r2SCAN gives bismuth-doped Hf0.5Zr0.5O2 in the polar Pca2_1 phase, Bi on 12.5% of cation sites with compensating V_O on 3.12% of O sites (stress-free boundary conditions, one quasirandom Hf14Zr14Bi4O62 simulation cell, whole-cell polarization switching that swaps polar and spacer layers) (remark: not checked against measurements) an energy barrier to polarisation reversal, ΔEb of 32.7 meV per formula unit, a total energy change on polarization reversal with the dopant configuration frozen of 23.8 meV per formula unit and a ferroelectric polarization Ps along c, half of the total reversal 2P_s of 37.1 μC/cm2. HSE06 on r2SCAN geometries gives an O atom (bonded to 1 In, 1 Ga and 1 Zn; 3.70 Å from the defect) at interstitial H (charge +1; as a hydroxyl; nearest metals Ga at 2.2 Å, Zn at 2.3 Å, Zn at 2.4 Å, In at 3.1 Å and Ga at 3.1 Å) in low-density a-InGaZnO4 model with ρ = 4.75 g·cm⁻³ (remark: such values missed their lab check; a learned potential made the glass; includes a lasting rearrangement of the glass) an electric quadrupole coupling constant C_Q of the O-17 nucleus of 5.73 MHz. r2SCAN on r2SCAN+rVV10 geometries gives Sc_Al–Sc_Al pair at the 180° (10-10) domain wall in wurtzite AlN (m-plane IDB*, defect in the 0 charge state at (0.333, 0.667, 0) + (-0.333, 0.333, -0.5), nonpolar parent setting, areal density 1/(93 Å²)) (remark: not checked against measurements) a binding energy between defect and domain wall, Eb > 0 for attraction of 0.144 eV and an abs(E_domain 1 − E_domain 2) of the defect of 0.000 eV. DD-PBE0 gives interstitial H in amorphous In-Ga-Zn oxide (In:Ga:Zn = 1:3:2) (mean over sites) (remark: a learned potential made the glass; not checked against measurements; in r2SCAN it would probably ionise first at some sites) a lowest barrier for a single H hop between metal atoms, charge state -1 of 0.79 eV. scalar-relativistic PBE0 gives a single gas-phase pair of neutral P and Ru atoms (most stable electronic state found within the spin-unrestricted approach) (remark: unlike r2SCAN's) a net number of unpaired electrons at 0.7 Å of 1. PBE0-D3(BJ)//ωB97X-D3(BJ) predicts that the reactant complex of the gas-phase oxidative addition NiCl2 + SiH4 → NiH(SiH3)Cl2 (triplet) (remark: not checked against measurements) has an enthalpy relative to the separated reactants at 298 K of -30.1 kJ/mol. LC-ωPBE-D3(BJ)/SMD//B3LYP-D4 predicts that the aqueous cleavage of the Si-O bond of Si(OCH3)2(CH=CH2)-OCH3 by OH⁻ (3 further explicit waters, etchant at 1 mol/L, associative path) (remark: this method missed its lab check) has a ΔGRC relative to isolated reactants (T = 25 °C) of 38.8 kJ/mol, a ΔG of TS1 for Si-O bond formation at 25 °C with respect to the separate reactants of 77.2 kJ/mol, a ΔGIM relative to the sum of the isolated reactants (adduct intermediate, T = 25 °C) of 28.1 kJ/mol, a Gibbs free energy ΔG at 25 °C of the second transition state, in which the Si–O bond breaks and H is transferred, referenced to infinitely separated reactants of 47.9 kJ/mol and a Gibbs energy ΔG of the post-reactive complex relative to the reactants at infinite separation (25 °C) of -10.1 kJ/mol. PBEsol gives antipolar orthorhombic (Pbca) HfO2 with Mg on 3.12% of the cation sites and compensating vacancies on 1.56% of the O sites (stress-free, one quasi-random Hf31MgO63 cell) (remark: not checked against measurements) an energy above the polar orthorhombic phase (Pca2_1) of -13.5 meV per formula unit. B3LYP-D4/C-PCM predicts that intermediate INT1 of aqueous-phase Si–N bond scission by HF2⁻ in the Si3N4 model cluster Si(NH2)3-NH2 (3 further explicit waters, etchant at 1 mol/L, associative path; at this point: adduct) has a Si–N_LG distance (LG: leaving group) of 1.763 Å, a Si–F bond distance (new bond) of 1.725 Å and a bond angle between the newly attached and departing groups of 92 °. rev-vdW-DF2 predicts that Ru(OH) on Ru(10-11) has a shortest Ru-Ru bond length at the adsorbate/surface interface of 2.42 Å, an adsorbate Ru–O bond length of 1.87 Å and an adsorbate O–H bond length of 0.98 Å. r2SCAN predicts that an In atom (neighbours O at 2.13, 2.18, 2.19, 2.20 and 2.60 Å; nearest metal Zn at 3.06 Å; 2.04 Å from the defect) with the most spin in its sphere at an O vacancy holding one H (charge 0; as H on metal; the missing O was bonded to 2 In, 1 Ga and 1 Zn; nearest metals In at 2.0 Å, In at 2.0 Å, In at 2.6 Å, In at 3.3 Å and Ga at 3.5 Å) in amorphous In-Ga-Zn-O (In:Ga:Zn = 5:1:3) (remark: a learned potential made the glass; the structure isn't a minimum in HSE06; it may ionize in a larger cell; this form is never the stable one in HSE06) has a local s spin magnetization inside the PAW sphere of 0.090 electrons, a p-electron spin moment of the atom within its PAW sphere of 0.043 electrons and a d spin density integrated over the atom's PAW sphere of 0.006 electrons. r2SCAN-D4//ωB97X-D3(BJ) predicts that gaseous HfF⁻ (triplet, anion of: hafnium monofluoride) (remark: the singlet is spin-contaminated, so the true gap is probably about twice this; more diffuse functions might bind the anion more; the ion is at best metastable) has a singlet energy relative to the triplet (without ZPE) of 0.06 eV. RPBE + defect scattering theory predicts that O substituting for W in an off-center position in WSi2 in I4/mmm (remark: not checked against measurements; only the initial slope, as a whole at.% may add far less) has an orientationally averaged specific residual resistivity (dilute limit) of 70.9 μΩ cm per at.%. r2SCAN+rVV10 predicts that the reaction Hf(OtBu)4 → C16H35HfO4* + H* (by C-H scission; Hf(OtBu)4 = tetrakis(tert-butoxo)hafnium) at a full inhibitor layer of 3-hexyne (bound by hexyne → C6H9* + ½ H2; 2.7 per nm²) on clean (111) surface of copper (cell footprint 1.48 nm²) (remark: the inhibitors move aside, over an unknown barrier) has a d(C–H) of the reacting pair at the TS of 1.89 Å, a d(H–Cu) of the reacting pair at the TS of 1.85 Å and a d(C–Cu) of the reacting pair at the TS of 2.20 Å. r2SCAN on r2SCAN+rVV10 geometries predicts that a C atom (in a molecule with no bond to the surface; bonded to 3 H and C; one of 2 alike) of intact adsorbed Hf(MeCp)2Me(OMe) on α-cristobalite SiO2(101) surface with 4.9 single silanol groups per nm² (adsorbate coverage of 0.61 per nm²) has a C Bader charge (ground state) of -0.02 e, a final-state Bader charge of C, including the core-hole charge of -1.10 e, a core-hole-induced increase in the adsorbate's Bader electron count (overestimates CT) of 0.05 and an initial-state ΔBE(C 1s) range across like atoms (max − min) of 0.18 eV. transition-state theory on HSE06-D3(BJ)//r2SCAN+rVV10 gives the etch step (*Si)SiHF2 + HF(g) → *SiH + SiHF3(g) (HF breaking the last Si-Si back bond) on Si(111) capped by a monolayer of H, one on each topmost Si (simulation cell with a 1.15 nm² cross-section parallel to the surface) (remark: r2SCAN+rVV10 missed its lab check on barriers) a common logarithm of the reaction frequency per free site in s⁻¹ at 25 °C, gas supplied at 1 Torr of -18.3, a common logarithm of the reaction frequency per free site in s⁻¹ at 250 °C, gas supplied at 1 Torr of -9.4, a common logarithm of the reaction frequency per free site in s⁻¹ at 600 °C, gas supplied at 1 Torr of -4.6, a log10 of the first-order rate constant in s⁻¹ for reaction of the adsorbed reactant at 25 °C of -12.7 and a log10 of the first-order rate constant in s⁻¹ for reaction of the adsorbed reactant at 250 °C of -2.4. PBE0-D3(BJ)//ωB97X-D3(BJ) predicts that the gas-phase negative-ion formation process NbF + e⁻ → F + Nb⁻ (remark: not checked against measurements; an atom's spin-orbit lowering may be too small) has a thermochemical onset at 0 K of 5.20 eV. ωB97M-V with measured sublimation enthalpies and rev-vdW-DF2's formation energy of the solid gives the reaction 1/2 [IrCl3]2(g) + 5/4 SiH3Cl(g) → IrSi(s) + 1/4 SiHCl3(g) + 7/2 HCl(g) (remark: this method missed its lab check) a change in enthalpy on reaction, ΔH, at 298 K of -3.63 eV. LDA gives polar orthorhombic Hf0.5Zr0.5O2 (space group 29) with a cation-site Si fraction of 6.25% ((111) film, biaxial strain ε = -1%, one Hf15Zr15Si2O64 quasirandom cell, lowest-lying unconstrained +P to −P path found, 32 f.u.) (remark: not checked against measurements; the path passes a structure below both polar states) an energy barrier to polarisation reversal, ΔEb of 8.8 meV per formula unit. RPBE on rescaled r2SCAN geometries gives one O atom captured by the Al monovacancy in RuAl in Pm-3m (2 Al and 2 Ru around O, one Ru hop giving V_Ru + Ru_Al, vacancy E_f included, relative to O in O2(g) and removed Al in its elemental phase) (remark: not checked against measurements) a heat of solution without zero-point correction of 2.28 eV and an E_sol incl. r2SCAN ZPE of 2.31 eV. LAK on r2SCAN geometries gives an O atom (bonded to 2 Ga and 2 Zn; 2.51 Å from the defect) at interstitial H (charge -1; as H on metal; nearest metals Zn at 1.7 Å, Ga at 1.7 Å, Zn at 2.9 Å, Zn at 3.0 Å and In at 3.3 Å) in amorphous In-Ga-Zn oxide (In:Ga:Zn = 1:1:2) (remark: such values missed their lab check; a learned potential made the glass; usually not the lowest form at this charge; includes a lasting rearrangement of the glass) an electric quadrupole coupling constant C_Q of the O-17 nucleus of 2.56 MHz. LAK on r2SCAN geometries gives an In atom (bonded to 5 O and 1 H; to 5 O without the defect; 1.92 Å from the defect) at interstitial H (charge -1; as H on metal; nearest metals In at 1.8 Å, In at 1.9 Å, Zn at 2.9 Å, In at 3.0 Å and Zn at 3.4 Å) in In-Zn-O in the amorphous phase (In:Zn at. ratio 2:1) (remark: such values missed their lab check, which had only other elements; a learned potential made the glass; usually not the lowest form at this charge) a ¹¹⁵In quadrupole coupling C_Q (eQV_zz/h) of 64 MHz. HSE06 gives O vacancy in a-In2O3 (sample #4, 180 atoms) (remark: a learned potential made the glass; not checked against measurements; the highest saddle's energy is only estimated) a long-range Em from the lowest-energy site in the +2 charge state of 1.18 eV. LAK on r2SCAN geometries gives an O atom (bonded to 2 In and 2 Ga; 2.45 Å from the defect) at an O vacancy holding one H (charge -1; as H on metal; the missing O was bonded to 3 In and 1 Ga; nearest metals In at 1.6 Å, In at 1.7 Å, In at 2.5 Å, In at 3.3 Å and In at 3.4 Å) in amorphous In-Ga-Zn-O (In:Ga:Zn = 4:1:1) (remark: such values missed their lab check; a learned potential made the glass; it may ionize in a larger cell; metals trap two of the electrons, and in HSE06 such forms are almost never as stable as charge +1) an electric quadrupole coupling constant C_Q of the O-17 nucleus of -2.09 MHz.